Crystal & Case & Method & Remark & Increase in infrared intensity per cell (equivalent single line of the same height) [km/mol] \\
\hline
H-terminated Ge(111) (one H per surface Ge atom) & gain peak (mostly the antisymmetric N-C stretch of CH3 bonded to N) in the infrared difference spectrum (after less before, reacting groups only, field normal to the surface, 20 cm-1 line width) of the step Ge-H* + Hf(NMe2)4 → Ge-Hf(NMe2)3* + HNMe2, computational cell 1.2 nm² in area & r2SCAN+rVV10 & not checked against measurements; the product may have lower forms & 11 \\